Compound & Symmetry & System & Method & Theoretical electronic band gap [eV] \\
\hline
CH$_7$N$_7$O$_4$ & Pc, monoclinic & +0.75% biaxial strain in the (001) plane & HSE06+D3 & 3.9 \\
Na2CN2 & C2/m & - & SCAN0 & 5.1 \\